First-principles data

Compound & Space group & Case & Functional & Remark & Surface energy [J/m²] \\
\hline
Ag$_{2}$BeSnS$_{4}$ & I$\bar{4}$ & (100) facet & DFT-r2SCAN & - & 0.58 \\
Fe$_{3}$Si (triiron silicide) & Pm$\bar{3}$m & (100) facet & DFT-r2SCAN & - & 2.37 \\
ZnMoN$_{2}$ & P6$_{3}$/mmc & (0001) facet & DFT-r2SCAN & may be polar & 2.28 \\
Zr$_{19}$Te$_{20}$ & Pm & (10$\bar{3}$) facet & DFT-r2SCAN & - & 0.97 \\